DFT results

Ni2AlAs (Pmn21), -0.8% biaxial strain in the (001) plane / PET-OMAD-S (machine-learned potential) / strain energy per atom 0.854 meV/atom / mean in-plane normal stress in the tension-positive convention -1.310 GPa
SnGeBi4Te8, 2D slab, biaxial strain ε∥ = +1.2% / PBE / strain energy per atom 2.048 meV/atom / average in-plane stress (tensile positive) 1.095 N/m
trigonal ScGe2SbTe5 (P3m1), -0.5% strain applied along the [1-100] axis / rev-vdW-DF2 / strain energy per atom 0.160 meV/atom / uniaxial stress (+ tensile, − compressive) -0.328 GPa
B20 MnSi (P213), biaxially strained by -2.4% in the (001) plane, cell otherwise fixed / PBEsol (remark: doubtful) / strain energy per atom 23.72 meV/atom
tetragonal AlCu (P4/mmm), -0.75% strain applied along the [110] axis / EAM (force field) (remark: doubtful: it relaxed to a cell whose proportions differ from the given one's by over 8%) / strain energy per atom 0.240 meV/atom / uniaxial stress (+ tensile, − compressive) -0.802 GPa
SnSiO4 (C2), -1.5% uniaxial strain along [010] / MACE-MPA-0 (machine-learned potential) / strain energy per atom 0.511 meV/atom / uniaxial stress (+ tensile, − compressive) -0.569 GPa
Ge2SbAlTe5 (P3m1), +2% biaxial strain in the (0001) plane, other dimensions held / LDA / strain energy per atom 7.821 meV/atom / mean in-plane normal stress in the tension-positive convention 2.196 GPa
tetragonal Cs2BaSnI6 (P4/m), (001) biaxial strain, ε = +1% / PET-MAD-S 1.6 (machine-learned potential) / strain energy per atom 0.872 meV/atom / mean in-plane normal stress in the tension-positive convention 0.265 GPa
B2 RbCl, (110) biaxial strain, ε = +0.5% / PBE / strain energy per atom 0.152 meV/atom / mean in-plane normal stress in the tension-positive convention 0.150 GPa
monoclinic TaSbO5 (P2/m), biaxially strained by +2.4% in the (001) plane, cell otherwise fixed / AM05 (remark: doubtful: it includes the strain energy of another functional's geometry) / strain energy per atom 37.63 meV/atom
rhombohedral YAlO3 (R-3c), (0001) biaxial strain, ε = +0.5% / PW91 / strain energy per atom 0.715 meV/atom / mean in-plane normal stress in the tension-positive convention 2.357 GPa
orthorhombic Ge2SSe (Pmn21), (010) biaxial strain, ε = +1.5% / rev-vdW-DF2 / strain energy per atom 2.584 meV/atom / mean in-plane normal stress in the tension-positive convention 1.310 GPa
orthorhombic Cd3TeS2 (Cmc21), +3.6% strain along [100], no Poisson relaxation / PET-OMAD-S (machine-learned potential) / strain energy per atom 7.946 meV/atom / uniaxial stress (+ tensile, − compressive) 2.515 GPa
rhombohedral InGaZnO4 (R3m), biaxially strained by +1.5% in the (0001) plane, cell otherwise fixed / PET-OMAD-S (machine-learned potential) / strain energy per atom 5.930 meV/atom / mean in-plane normal stress in the tension-positive convention 5.256 GPa
cubic CaMgFeH6 (F-43m), (110) biaxial strain, ε = +1.5% / LDA / strain energy per atom 1.607 meV/atom / mean in-plane normal stress in the tension-positive convention 2.333 GPa
VSn2S6, 2D slab, biaxial strain ε∥ = +2% / SevenNet-l3i5 (machine-learned potential) / strain energy per atom 7.125 meV/atom / average in-plane stress (tensile positive) 1.453 N/m
dhcp Ag, +0.75% strain applied along the [1-100] axis / MACE-MPA-0 (machine-learned potential) / strain energy per atom 0.233 meV/atom / uniaxial stress (+ tensile, − compressive) 0.546 GPa
rhombohedral CdHgSTe (R3m), biaxially strained by +3% in the (0001) plane, cell otherwise fixed / Stillinger-Weber (force field) / strain energy per atom 19.21 meV/atom / mean in-plane normal stress in the tension-positive convention 3.376 GPa
trigonal W3MoFe8 (P3m1), (10-10) biaxial strain, ε = +2% / EAM (force field) / strain energy per atom 12.53 meV/atom / mean in-plane normal stress in the tension-positive convention 7.698 GPa
orthorhombic RhIr3O8 (Cmmm), (001) biaxial strain, ε = +2% / MACE-MPA-0 (machine-learned potential) / strain energy per atom 9.550 meV/atom / mean in-plane normal stress in the tension-positive convention 6.698 GPa
trigonal YGdO3 (P3m1), -1% strain applied along the [1-100] axis / PET-OMat-S+D3(BJ) (machine-learned potential) / strain energy per atom 0.336 meV/atom / uniaxial stress (+ tensile, − compressive) -0.817 GPa
tetragonal GaAlAs2 (P-4m2), (001) biaxial strain, ε = -1.5% / r2SCAN+D3(BJ) / strain energy per atom 4.058 meV/atom / mean in-plane normal stress in the tension-positive convention -1.954 GPa
tetragonal MnCo7 (P4/mmm), (110) biaxial strain, ε = -1% / MEAM (force field) / strain energy per atom 2.509 meV/atom / mean in-plane normal stress in the tension-positive convention -3.687 GPa
Fe2Co3Ni3 (P4mm), -2.25% uniaxial strain along [110] / MEAM (force field) / strain energy per atom 5.057 meV/atom / uniaxial stress (+ tensile, − compressive) -6.615 GPa